* the reaction Ni(CH2CHCH2)2* → Ni(CH2CHCH2)(CH2CHCH)* + H* on Al/Ni-terminated NiAl(110): harmonic transition-state theory on optB88-vdW//rev-vdW-DF2 (remark: the same calculation in rev-vdW-DF2 missed its lab check on barriers) log10 of the forward rate constant in s⁻¹ (200 °C) 6.0, log10 of the forward rate constant in s⁻¹ (300 °C) 7.3, log10 of the forward rate constant in s⁻¹ (400 °C) 8.2, log10 of the backward rate constant in s⁻¹ (300 °C, per site at unit coverages) 3.6, log10 of the reaction probability per collision from the gas (300 °C) -2.0
* surface reaction MoOCl(ads) → MoO(ads) + Cl(ads) on the Mo/N-terminated (001) plane of β-Mo₂N: harmonic transition-state theory on rev-vdW-DF2 (remark: this method missed its lab check on barriers; the saddle has no imaginary mode on a rigid slab) log10 of the forward rate constant in s⁻¹ (200 °C) 1.8, log10 of the forward rate constant in s⁻¹ (300 °C) 3.8, log10 of the forward rate constant in s⁻¹ (400 °C) 5.2, log10 of the backward rate constant in s⁻¹ (300 °C, per site at unit coverages) 11.2
* breakdown of CNH₂ already adsorbed on N/Ti-terminated TiN(100) into NH₂* and adsorbed C: harmonic transition-state theory on optB88-vdW//rev-vdW-DF2 (remark: the same calculation in rev-vdW-DF2 missed its lab check on barriers) log10 of the forward rate constant in s⁻¹ (200 °C) 7.8, log10 of the forward rate constant in s⁻¹ (300 °C) 8.9, log10 of the forward rate constant in s⁻¹ (400 °C) 9.6, log10 of the backward rate constant in s⁻¹ (300 °C, per site at unit coverages) 6.3
* surface reaction CCO_ads → C2_ads + O_ads on single-crystal Cu(111): harmonic transition-state theory on rev-vdW-DF2 (remark: this method missed its lab check on barriers) log10 of the forward rate constant in s⁻¹ (200 °C) -20.0, log10 of the forward rate constant in s⁻¹ (300 °C) -14.4, log10 of the forward rate constant in s⁻¹ (400 °C) -10.5, log10 of the backward rate constant in s⁻¹ (300 °C, per site at unit coverages) -0.2
* dissociation of adsorbed CHC into adsorbed C2 and adsorbed H on the Si-terminated (021) surface of C49-TiSi₂ (indexed with a < c < b): harmonic transition-state theory on optB88-vdW//rev-vdW-DF2 (remark: the same calculation in rev-vdW-DF2 missed its lab check on barriers) log10 of the forward rate constant in s⁻¹ (200 °C) 0.7, log10 of the forward rate constant in s⁻¹ (300 °C) 2.9, log10 of the forward rate constant in s⁻¹ (400 °C) 4.5, log10 of the backward rate constant in s⁻¹ (300 °C, per site at unit coverages) 5.8
* MoBr₄* + SiH₃* -> MoBr₃* + SiH₃Br* on Si-terminated tetragonal MoSi₂ (112): harmonic transition-state theory on r2SCAN+rVV10//rev-vdW-DF2 (remark: the same calculation in rev-vdW-DF2 missed its lab check on barriers; only an estimate, as no saddle converged) log10 of the forward rate constant in s⁻¹ (200 °C, per site at unit coverages) 7.8, log10 of the forward rate constant in s⁻¹ (300 °C, per site at unit coverages) 8.4, log10 of the forward rate constant in s⁻¹ (400 °C, per site at unit coverages) 8.8, log10 of the backward rate constant in s⁻¹ (300 °C, per site at unit coverages) 2.2
* dissociation of adsorbed SiC into C* and Si* on Ir(211): harmonic transition-state theory on rev-vdW-DF2 (remark: this method missed its lab check on barriers) log10 of the forward rate constant in s⁻¹ (200 °C) 9.1, log10 of the forward rate constant in s⁻¹ (300 °C) 9.8, log10 of the forward rate constant in s⁻¹ (400 °C) 10.3, log10 of the backward rate constant in s⁻¹ (300 °C, per site at unit coverages) 2.3
* surface reaction CH₂OH_ads → CH₂_ads + OH_ads over Mo(321): harmonic transition-state theory on optB88-vdW//rev-vdW-DF2 (remark: the same calculation in rev-vdW-DF2 missed its lab check on barriers) log10 of the forward rate constant in s⁻¹ (200 °C) 11.0, log10 of the forward rate constant in s⁻¹ (300 °C) 11.3, log10 of the forward rate constant in s⁻¹ (400 °C) 11.6, log10 of the backward rate constant in s⁻¹ (300 °C, per site at unit coverages) -5.2